First-principles data

crystal & symmetry & case & theory & distance between the film's outermost nuclei [Å] & shortest distance between two atoms [Å] \\
\hline
Al2 Ga2 Yb1 & I4/mmm, #139 & (100) face, 8.3 Å thick & r2SCAN & 6.589 & 2.475 \\